Simulation summary

* Mg4PdSr (Pmma): DFT-r2SCAN mean atomic volume 25.0 A^3/atom
* Ti3AlC2 (P63/mmc): isotropic Eliashberg theory in r2SCAN superconducting critical temperature Tc (isotropic Migdal–Eliashberg, r2SCAN, with any spin–orbit coupling correction) 0.0 K
* Li6ZnO4 (P42/nmc): DFT-HSE06 calculated Eg^dir 5.50 eV
* Ir3Mg13 (R-3c): DFT-r2SCAN ΔEf -0.26 eV atom⁻¹
* double perovskite Ba2CaIrO6, (110) surface plane: DFT-r2SCAN E_surf 1.14 J m⁻²
* Co3Cu3O12Te2 (R-3): r2SCAN+U shear modulus 70 GPa, Young's modulus E 183 GPa
* CuGeON (Pmc21): r2SCAN+rVV10 net spin moment 0.00 Bohr magnetons per atom
* Ni2TiO4 (nickel orthotitanate) (Fd-3m): DFT-r2SCAN density ρ 5.29 g cm⁻³, energy above the convex hull of competing phases 0 meV atom⁻¹, cohesive energy per atom 5.72 eV atom⁻¹
* Ba5Ta4O15 (P-3m1): Boltzmann equation in r2SCAN coherence fraction κC/(κP + κC) at 300 K from r2SCAN BTE calculations 13.74 %, ratio of κL in the most conductive direction to that in the least conductive at 300 K (Boltzmann transport, r²SCAN) 1.62, lowest directional κL at 300 K (r2SCAN) 2.34 W/(m K), mean fractional phonon linewidth at T = 300 K from r²SCAN Boltzmann transport calculations 1.96 %, direction-averaged lattice contribution to the thermal conductivity at 300 K from Boltzmann transport theory at the r2SCAN level 3.32 W/(m K)
* N4Ta2Zr (C2/m): DFT-r2SCAN imaginary part of the interband dielectric function averaged over 800–2500 nm 16.8, mean absorption cross section per unit volume of a small sphere in water at wavelengths from 700 to 1350 nm 11.8 μm² per μm³, mean absorption cross section per unit volume of a small sphere in water at wavelengths from 400 to 700 nm 24.4 μm² per μm³
* Tm4Bi3Te (Cmmm): r2SCAN+rVV10 (remark: 4f moments left out) net spin moment 0.00 Bohr magnetons per atom
* Mn2CoGe3 (Cmmm): DFT-r2SCAN density ρ 7.24 g cm⁻³, energy above the convex hull of competing phases 88 meV atom⁻¹, cohesive energy per atom 3.88 eV atom⁻¹, N(EF) 0.37 per eV per atom
* Mg2Ge2As3P (C2): DFT-r2SCAN r2SCAN phonon thermal conductivity in the a direction at 300 K from Boltzmann transport theory 15.20 W/(m K), lattice thermal cond. κ_latt ∥ b (T = 300 K, r2SCAN, Boltzmann eq.) 13.91 W/(m K), κL along c at 300 K (r2SCAN-BTE) 13.59 W/(m K), Λ50 at 300 K (phonon BTE, r2SCAN) 175.6 nm, mean κ_lat at 300 K with no phonon–isotope scattering (r2SCAN phonon BTE) 14.59 W/(m K), r2SCAN four-phonon scattering fraction for heat-carrying modes at 300 K 7.5 %
* LaNi4Rh (Cmmm): DFT-r2SCAN B0 153 GPa
* I5La5Ni (C2/m): DFT-HSE06 ΔEf -1.19 eV atom⁻¹
* CoC6N6H3 (P-31m): DFT-HSE06 calculated Eg^dir 6.77 eV